Computed values

germanium (100)-(2×1) surface with one OH group and one hydrogen atom per dimer and the groups lined up on one side of the row, band of the rock of CH3 bonded to N (the higher in wavenumber of 2 such; 3 modes per cell) at the reacting site after the step O-H* + Hf(NEtMe)4 → O-Hf(NEtMe)3* + HNEtMe, lateral cell size 1.3 nm² | rev-vdW-DF2 (remark: the product may have lower forms) | harmonic vibrational frequency (intensity-weighted average) 1209 cm⁻¹
low-density amorphous InGaZnO4 (4.75 g/cm³), O atom (bonded to 1 In and 2 Ga at 1.84 to 2.09 Å), defect-free, melt-quenched sample 7 | r2SCAN with semicore states (remark: such values missed their lab check; a learned potential made the glass) | ¹⁷O quadrupole coupling constant (C_Q) 4.35 MHz
Ru(Me-amd)2(CO)2 adsorbed on Al-terminated RuAl(100), Me-amd: N,N'-dimethylacetamidinate | rev-vdW-DF2 (remark: this method missed its lab check on binding energies) | adsorption free energy in the harmonic approximation at 200 °C and 10 Pa -0.42 eV | adsorption free energy in the harmonic approximation at 300 °C and 10 Pa -0.05 eV | adsorption free energy in the harmonic approximation at 400 °C and 10 Pa 0.32 eV
wurtzite GaN (P63mc), interstitial O atom (O_i), charge -1, spin 1/2, about Cs symmetry, nucleus: Ga with 1 O at 1.80 Å and 3 N at 1.93 to 1.94 Å, 3.13 Å from the atom with the most spin | PBEsol on HSE06 geometries (remark: this charge is never the stable one) | CQ(⁶⁹Ga) 37.6 MHz | net unpaired spin inside the atomic Voronoi polyhedron -0.002 electrons